DFT results

At the r2SCAN+rVV10 level, scheelite CaWO4 (101) covered by fcc Pt (110), coincidence cell 4 shows a shortest distance across of 2.11 Å and an interface dipole of 1.62 eV.
According to r2SCAN+rVV10, orthorhombic YGe3 (010) covered by orthorhombic ScGe (001), coincidence cell 4 has a shortest distance across of 2.47 Å.
According to r2SCAN+rVV10, rhombohedral MoS2 (0001) covered by hexagonal Co (0001) has a shortest distance across of 2.17 Å and an interface dipole of 0.316 eV.
According to r2SCAN+rVV10, PbFCl-type LaSF (001) covered by hexagonal C (0001) has a shortest distance across of 3.57 Å and an interface dipole of -0.344 eV.